| Crystal | Space group | Case | Method | Remark | Energy of substitution [eV] |
|---|---|---|---|---|---|
| hexagonal Sc$_{4}$As$_{3}$Te | P6$_{3}$/mmc, No. 194 | P at the As position ($\mathrm{P_{As}}$) (site 1 of 2), 1/18 substitution | r2SCAN+rVV10 | - | -0.19 |
| cubic Ti$_{2}$Ni | Fd-3m, No. 227 | Pt at the Ni position ($\mathrm{Pt_{Ni}}$), 1/8 substitution | r2SCAN+rVV10 | - | -1.45 |
| orthorhombic BaMg$_{2}$Ga$_{6}$ | Immm, No. 71 | In at the Ga position ($\mathrm{In_{Ga}}$) (3-fold site), 1/24 substitution | LDA | doubtful: it includes the strain energy of another functional's geometry | 0.54 |
| tetragonal TiAu$_{2}$Cu | P4/mmm, No. 123 | Pt at the Au position ($\mathrm{Pt_{Au}}$), 1/16 substitution | HSE06 | doubtful: the cells may differ in a second way, such as a distortion that only some of them made, so their differences needn't come from the stated change | -0.82 |